Simulation summary

With optB88-vdW, we obtain for a neutral vacancy on the selenium sublattice (V<sub>Se</sub>) in LuTlSe<sub>2</sub> [#166] (28-atom host supercell, chemical potentials taken from the elemental phases) (remark: doubtful: it includes the strain energy of another functional's geometry) a formation enthalpy of 4.1 eV. Calculations on the (010) GaAl<sub>2</sub>PAs<sub>2</sub> surface [#44] (t<sub>film</sub> = 18.0 Å) with PBE+SOC yield a valence band maximum below the vacuum level of 5.2 eV. Calculations on sulfur on the nitrogen site (S<sub>N</sub>) in Hf<sub>4</sub>CN<sub>3</sub> [#221] (substituted fraction x = 1/12) with AM05 (remark: doubtful: it includes the strain energy of another functional's geometry) yield a substitution energy E<sub>sub</sub> of 2.6 eV. With LDA, we obtain for the (100) bismuth selenide surface [#62] (t<sub>film</sub> = 17.5 Å) an electron affinity of 4.6 eV. With r2SCAN, we obtain for the (100) KIn<sub>2</sub>Ga<sub>2</sub> surface [#139] (t<sub>film</sub> = 4.6 Å) a calculated electronic band gap of 0.0 eV. Calculations on the (100) surface of rutile GeO2 [P42/mnm] (13.3 Å film) with PBE+D3(BJ) (remark: doubtful: it includes the strain energy of another functional's geometry) yield a surface formation energy of 1.2 J m-2. Calculations on oxygen on the nitrogen site (O<sub>N</sub>) (site 3 of 6) in HfZr<sub>4</sub>TiN<sub>6</sub> [#8] (substituted fraction x = 1/18) with r2SCAN yield a density of electronic states g(E) within roughly 0.4 eV on either side of the Fermi level of 0.294 states/eV per atom. With PBEsol, we obtain for Li<sub>12</sub>Cl<sub>9</sub>IBr<sub>2</sub> [#12] a calculated electronic band gap of 4.3 eV. With PBE, we obtain for Ga<sub>2</sub>PSb [#5] a calculated electronic band gap of 0.0 eV. With PBEsol, we obtain for a neutral O vacancy (next to 1 Ir and 2 Ru) in WRu2IrO8 [Cmmm] (24-atom cell) a density of electronic states g(E) within roughly 0.4 eV on either side of the Fermi level of 0.565 states/eV per atom. With r2SCAN, we obtain for the (001) scheelite-type CaZnF<sub>4</sub> surface (t<sub>film</sub> = 8.2 Å) a mean NN distance of 1.978 Å, a film thickness measured between the outermost atomic centers of 7.375 Å and a minimum interatomic distance of 1.898 Å. Calculations on Cd<sub>2</sub>SeTe [#156] with PBEsol yield a volume of 31 Å³/atom. With PET-OMat-S (machine-learned potential), we obtain for P substituting for Se (site 1 of 2) in Cd3Se2Te [P21] (1 in 8) a substitution energy E<sub>sub</sub> of 1.6 eV. Calculations on Sr2HfZrS5O [Cm] with LDA yield an electron effective mass m* of 0.32 m_e. With PBEsol, we obtain for a (110) thin film of CoNiAl<sub>2</sub> (approximately 10 Å thick, with Mn on the outermost Al sites) a work function φ of 4.5 eV. Calculations on Zn<sub>2</sub>PCl [#156] with LDA yield a volume of 21 Å³/atom. With HSE06@PBE, we obtain for the (111) vacancy-ordered double perovskite cesium hexabromostannate surface (t<sub>film</sub> = 18.7 Å) a calculated smallest direct gap of 2.609 eV. With HSE06@PBE, we obtain for a two-dimensional (2D) nanosheet of H<sub>4</sub>SnN<sub>2</sub>F<sub>2</sub> [#12] (1 layer thick) a calculated electronic band gap of 5.0 eV. Calculations on As substituting for Se in PtSeTe [P3m1] (1 in 9) with PBEsol yield a substitution energy E<sub>sub</sub> of 0.1 eV. Calculations on nitrogen on the carbon site (N<sub>C</sub>) (next to 4 Nb and 2 Ta) in Ta<sub>2</sub>NbC<sub>3</sub> [#139] (substituted fraction x = 1/15) with PBEsol yield a substitution energy E<sub>sub</sub> of -1.1 eV. With PBE, we obtain for the (11-20) TaNbCN surface [#156] (t<sub>film</sub> = 9.0 Å) a density of electronic states g(E) within roughly 0.2 eV on either side of the Fermi level of 0.595 states/eV per atom. With r2SCAN, we obtain for a (100) thin film of Mo<sub>2</sub>SiGe (thickness: approx. 10 Å) a work function φ of 4.3 eV. Calculations on the (010) surface of Ru2NiAl3 [Cmmm] (6.2 Å film) with PBEsol yield a mean NN distance of 2.513 Å, a film thickness measured between the outermost atomic centers of 4.170 Å and a minimum interatomic distance of 2.478 Å. With SevenNet-l3i5+D3(BJ) (machine-learned potential), we obtain for a neutral vacancy on the gallium sublattice (V<sub>Ga</sub>) (site 1 of 2) in GaAlN<sub>2</sub> [#156] (32-atom host supercell, chemical potentials taken from the elemental phases) a formation enthalpy of 7.6 eV.